{"formula": "α-Al2O3", "sg": "R-3c", "case": "Zn on Al's site next to Zr on Al's site, charge -1, spin 1/2, about C1 symmetry, nucleus: Al with 6 O at 1.78 to 2.01 Å, 3.64 Å from the atom with the most spin", "xc": "DD-PBE0 on HSE06 geometries", "²⁷Al quadrupolar coupling constant [MHz]": -6.93, "net spin within the atom's Voronoi cell [electrons]": 0.004}
{"formula": "wurtzite AlN", "case": "platinum dopant on an aluminum site, charge +2, spin 1/2, about Cs symmetry, nucleus: Al with 4 N at 1.85 to 1.94 Å, 2.97 Å from the atom with the most spin, mean of 2 alike", "xc": "PBEsol on HSE06 geometries", "²⁷Al quadrupolar coupling constant [MHz]": 7.84, "net spin within the atom's Voronoi cell [electrons]": 0.001}